## CrVBr₅Cl, isolated sheet
HSE06 results
remark: doubtful: it includes the strain energy of another functional's geometry
enthalpy of mixing from the two-dimensional end members VCrCl₆ and VCrBr₆ of the same structure type: -62.79 meV/atom